DFT results

a ferroelectric Pca2_1 Hf0.5Zr0.5O2(111) film sandwiched between Ru(0001) electrodes under short-circuit conditions (6 cation planes thick, ordered alloy, hcp Ru strained to fit the film, abrupt single-domain model, polarization counted from cubic fluorite, with 1/2 O removed and 1/2 F added for each outermost cation at its top interface, polarized toward the top interface, at the interface that the polarization points toward) was studied in r2SCAN+rVV10 (remark: not checked against measurements), where its area-normalised count of contacts from film zirconium to electrode ruthenium equals 17.7 per nm², its shortest contact distance between film Zr and electrode Ru atoms equals 2.92 angstrom and its average Zr(film)–Ru(electrode) bond length equals 3.33 angstrom.